PBEsol gives Pb4SnS3Se2 (I4mm, #107) a V/N of 26.3 Å³/atom.

rSCAN gives La2RhGa (P4/mmm) a computed band-gap energy of 0.00 eV.

MS2 gives In4P2AsSb (P-42m, #111) a V/N of 28.3 Å³/atom.

vdW-DF-cx predicts that ordered Mg0.5Zn0.5O (P3m1, #156) (+4.5% strain applied along the [0001] axis) has a ΔE vs. the undeformed cell of 7.625 meV per atom and an axial stress under uniaxial loading (tensile positive) of 4.819 GPa.

HSE06 gives YPd2ZnGa2 (P-3m1, #164) a computed band-gap energy of 0.00 eV.

evGW@r2SCAN gives SrSb2SnO6 (R3, #146) (uniaxial [0001] strain of +4.5%, laterally clamped) a computed minimum vertical band gap of 5.521 eV.

PBEsol gives Nb3Mo3Pt2 (R32, #155) (remark: without LO-TO splitting) a top zone-centre optical mode of 283 cm-1.

HSE12s predicts that Y2HfZrSb2 (Immm) has a computed band-gap energy of 0.00 eV.